Computed values

LuBi$_{2}$O$_{4}$I (P4/mmm, tetragonal), temp. 300 K by r2SCAN => frequency below which heat is carried (50%) 64 cm-1, frequency below which heat is carried (90%) 291 cm-1
Na2Cu2Si4O11 (P-1), at 600 K by r2SCAN => frequency below which heat is carried (50%) 74 cm-1, frequency below which heat is carried (90%) 458 cm-1